Simulation summary

r2SCAN meta-GGA gives Ba6HfO8 (space group Fm-3m) a cell volume per atom of 21 Å3/atom.
PET-MAD-S 1.6 (machine-learned potential) predicts that Ga2PN (space group Pmc21) has a cell volume per atom of 15 Å3/atom.
r2SCAN meta-GGA gives InGaSSe2 (space group Cc) (-1.5% (010) biaxial strain) a cell volume per atom of 26 Å3/atom.
PET-OMAD-S (machine-learned potential) predicts that La2Pd2SiAs (space group P-6m2) has a cell volume per atom of 22 Å3/atom.